ScRhW3O12 (R-3, rhombohedral) by HSE06 → theoretical smallest valence-to-conduction band separation at the same k-point 3.86 eV, theoretical Eg (with SOC) 3.77 eV
orthorhombic perovskite BaPbO3 by HSE06 → theoretical smallest valence-to-conduction band separation at the same k-point 0.50 eV
InGa2AlO6 (C2) by r²SCAN → theoretical smallest valence-to-conduction band separation at the same k-point 3.12 eV
Cs4Cu3AuTe14Se2 (P1) by r2SCAN+rVV10 → theoretical smallest valence-to-conduction band separation at the same k-point 0.61 eV
BiGa2O5 (Pc, monoclinic) by HSE06+D3 → theoretical smallest valence-to-conduction band separation at the same k-point 1.14 eV, theoretical density 8.10 g/cc
Pd3TiO5 (P2/m, monoclinic) by HSE06 → theoretical smallest valence-to-conduction band separation at the same k-point 0.96 eV, theoretical density 7.09 g/cc, energy above the lowest-energy combination of other phases 38 meV atom⁻¹
InHfSbS5 (Pnma, orthorhombic) by r2SCAN+rVV10 → theoretical smallest valence-to-conduction band separation at the same k-point 1.16 eV
GdFeO3-type LaTiO3 by HSE06 → theoretical smallest valence-to-conduction band separation at the same k-point 2.05 eV, theoretical density 6.26 g/cc, energy above the lowest-energy combination of other phases -38 meV atom⁻¹; vs observed: band gap = 0.2 eV (orthorhombic perovskite, Pbnm)
CuNi3O4 (I4/mmm) by HSE06 → theoretical smallest valence-to-conduction band separation at the same k-point 2.69 eV, theoretical density 6.85 g/cc, energy above the lowest-energy combination of other phases 57 meV atom⁻¹
LaLu2N3 (P63/mmc, hexagonal) by r²SCAN → theoretical smallest valence-to-conduction band separation at the same k-point 1.07 eV
antiperovskite Rb3AuO (Pm-3m) by HSE06 → theoretical smallest valence-to-conduction band separation at the same k-point 1.12 eV
CuMnRh2O5 (P-6m2, hexagonal) by r2SCAN+U → theoretical smallest valence-to-conduction band separation at the same k-point 0.46 eV
Li2Zn3P2H2 (I-42d, tetragonal) by r²SCAN → theoretical smallest valence-to-conduction band separation at the same k-point 1.50 eV
BaTh3ON4 (R3m, rhombohedral) by HSE06 → theoretical smallest valence-to-conduction band separation at the same k-point 2.02 eV
CdTe (P42/mnm, tetragonal) by HSE06+D3 → theoretical smallest valence-to-conduction band separation at the same k-point 1.79 eV, theoretical Eg (with SOC) 1.49 eV, theoretical density 5.65 g/cc, energy above the lowest-energy combination of other phases 72 meV atom⁻¹; vs observed: CdTe (F-43m): band gap = 1.56 eV (0 K); CdTe (zincblende, F-43m): band gap = 1.56 eV (300 K), density = 5.87 g/cm³
Rb2LaF5 (Pnma, orthorhombic) by PBE0 → theoretical smallest valence-to-conduction band separation at the same k-point 9.32 eV, theoretical density 4.25 g/cc, energy above the lowest-energy combination of other phases -6 meV atom⁻¹